Calculations on tetragonal AsGaNi6 in P4/mmm, no. 123 with N12 yield a DOS within ~0.2 eV of E_F of 0.680 states/eV per atom.
Calculations on LaCo3Pd2 in Cmmm (-1% uniaxial strain along [010]) with r²SCAN+rVV10 yield a DOS within ~0.2 eV of E_F of 0.846 states/eV per atom, a spin polarisation near the Fermi level of -67.46 %, a maximum local spin moment of 1.900 Bohr magnetons, a strain-induced change in total energy of 0.687 meV per atom and an applied uniaxial stress (σ > 0 for tension) of -1.185 GPa.
With HISS, we obtain for La2NiZn in Amm2 a DOS within ~0.2 eV of E_F of 0.657 states/eV per atom and a mean carrier speed at the Fermi energy of 2.611 10⁵ m/s.
Calculations on orthorhombic Lu3MgO in Pmmm, no. 47 with HSE yield a DOS within ~0.2 eV of E_F of 0.464 states/eV per atom, a Voigt–Reuss–Hill shear modulus of 38.28 GPa, a Hill Young's modulus E_H of 96.39 GPa, a Voigt-Reuss-Hill Poisson ratio ν_VRH of 0.259, an isotropic aggregate V_P of 3.699 km s⁻¹ and a polycrystalline shear wave velocity of 2.109 km s⁻¹.
With DFT-LDA, we obtain for LaRh2Si2N in I4/mmm a DOS within ~0.2 eV of E_F of 0.372 states/eV per atom.
With r²SCAN+SOC, we obtain for Mg6Pd2Ga in P-3m1 a DOS within ~0.2 eV of E_F of 0.271 states/eV per atom.
Calculations on tetragonal AgAuZr2 in P4/mmm, no. 123 with HSE yield a DOS within ~0.2 eV of E_F of 0.927 states/eV per atom and a mean carrier speed at the Fermi energy of 5.257 10⁵ m/s.
Calculations on tetragonal AlSeZr in P4/nmm, no. 129 (constrained to the ZrGaSe lattice) with WC yield a DOS within ~0.2 eV of E_F of 0.495 states/eV per atom.
With HSE, we obtain for TaZrB4 in P6/mmm a DOS within ~0.2 eV of E_F of 0.189 states/eV per atom.
With TM, we obtain for MnP-type PdSi in Pnma (-2% biaxial strain in the (001) plane) a DOS within ~0.2 eV of E_F of 0.301 states/eV per atom, a strain-induced change in total energy of 7.920 meV per atom and an average in-plane stress (tensile positive) of -4.512 GPa.
With HSE, we obtain for WC-type niobium nitride a DOS within ~0.2 eV of E_F of 0.026 states/eV per atom.
Calculations on orthorhombic HfNZr2 in Immm, no. 71 (constrained to the Zr2TiN lattice) with GGA-PBEsol yield a DOS within ~0.2 eV of E_F of 0.693 states/eV per atom, a mean carrier speed at the Fermi energy of 3.445 10⁵ m/s, an orientationally averaged unscreened plasma frequency of 4.277 eV and a direction-averaged ρλ of 12.67 10⁻¹⁶ Ω m².
Calculations on LaNiGa3 in I4mm with optB88-vdW yield a DOS within ~0.2 eV of E_F of 0.503 states/eV per atom.
Calculations on cubic BiCs2Rb in Fm-3m, no. 225 with LDA (VWN)+SOC yield a DOS within ~0.2 eV of E_F of 0.277 states/eV per atom and a mean carrier speed at the Fermi energy of 1.906 10⁵ m/s.
Calculations on tetragonal Ge2LaSiTi in I-4m2, no. 119 (constrained to the LaTiAlGe2 lattice) with GGA-PBEsol yield a DOS within ~0.2 eV of E_F of 0.940 states/eV per atom, an orientationally averaged unscreened plasma frequency of 2.894 eV, a bare in-plane plasma frequency ω_p,ab of 2.808 eV, an intraband plasma energy for polarisation parallel to the c axis of 3.060 eV, a direction-averaged ρλ of 15.12 10⁻¹⁶ Ω m² and an ab-plane ρ × λ of 16.08 10⁻¹⁶ Ω m².
Calculations on LaZrZnCd in I4/mmm with HSE yield a DOS within ~0.2 eV of E_F of 0.684 states/eV per atom.
Calculations on orthorhombic tungsten diboride in Pmmn, no. 59 with HSE yield a DOS within ~0.2 eV of E_F of 0.127 states/eV per atom.
Calculations on orthorhombic Cu3S in Cmcm, no. 63 with HSE (remark: doubtful: it relaxed to a cell whose proportions differ from the given one's by over 8%) yield a DOS within ~0.2 eV of E_F of 0.303 states/eV per atom.
Calculations on AlRuGa in Pmmm with SOGGA yield a DOS within ~0.2 eV of E_F of 0.360 states/eV per atom, a mean carrier speed at the Fermi energy of 8.182 10⁵ m/s, a Voigt–Reuss–Hill shear modulus of 77.02 GPa, a Hill Young's modulus E_H of 197.0 GPa, an orientationally averaged unscreened plasma frequency of 6.558 eV and a direction-averaged ρλ of 10.04 10⁻¹⁶ Ω m².
With GGA-PBEsol, we obtain for LiSnP in R-3m a DOS within ~0.2 eV of E_F of 0.105 states/eV per atom.
Calculations on hexagonal Co3CrIr3V in P-6m2, no. 187 with PBEsol+SOC (remark: doubtful: the run may have ended in a false, metastable or unconverged electronic or spin state) yield a DOS within ~0.2 eV of E_F of 0.977 states/eV per atom, a maximum local spin moment of 0.163 Bohr magnetons and a largest magnitude of the atomic orbital moment μ_L of 0.003 Bohr magnetons.
With r²SCAN, we obtain for Nb3Co in Pm-3n (on the lattice of Nb3Rh) (remark: doubtful: the cells may be in different spin or electronic states, so their differences needn't come from the stated change) a DOS within ~0.2 eV of E_F of 0.696 states/eV per atom.
With HSE, we obtain for tetragonal Rh4Ta3Ti in I4/mmm, no. 139 a DOS within ~0.2 eV of E_F of 0.681 states/eV per atom.
Calculations on tetragonal Ta5V in P4/mmm, no. 123 with OFR2 yield a DOS within ~0.2 eV of E_F of 1.463 states/eV per atom.